DFT results

With r²SCAN, we obtain for an In atom (bonded to 5 O; 3.46 Å from the defect) at an O vacancy holding one H (charge +1; as H on metal; the missing O was bonded to 1 In, 2 Ga and 1 Zn; nearest metals Ga at 1.8 Å, Zn at 2.2 Å, In at 2.4 Å, Ga at 3.1 Å and Zn at 3.5 Å) in amorphous multicomponent oxide with In, Ga and Zn cations in a mole ratio of 2:3:1 (remark: not checked against measurements; a learned potential made the glass; includes a lasting rearrangement of the glass; without the cell's charged background, about 0.2 eV higher per unit of positive charge; with the core hole its sign may differ) an In 1s XPS binding energy shift (initial-state approximation) referenced to the mean of all In sites in the defect-free film of 0.18 eV and an initial-state In 1s core-level binding energy shift relative to the same atom in the defect-free structure of 0.04 eV. Calculations on an In atom (bonded to 5 O; 3.99 Å from the defect) at an O vacancy holding one H (charge -1; as H on metal; the missing O was bonded to 4 In; nearest metals In at 1.8 Å, In at 1.9 Å, In at 2.1 Å, In at 2.8 Å and Ga at 3.7 Å) in amorphous multicomponent oxide with In, Ga and Zn cations in a mole ratio of 5:1:3 with r²SCAN (remark: not checked against measurements; a learned potential made the glass; it may ionize in a larger cell; metals trap two of the electrons, and in HSE06 such forms are almost never as stable as charge +1; without the cell's charged background, about 0.2 eV higher per unit of positive charge; with the core hole its sign may differ) yield an In 1s XPS binding energy shift (initial-state approximation) referenced to the mean of all In sites in the defect-free film of -0.07 eV and an initial-state In 1s core-level binding energy shift relative to the same atom in the defect-free structure of -0.02 eV.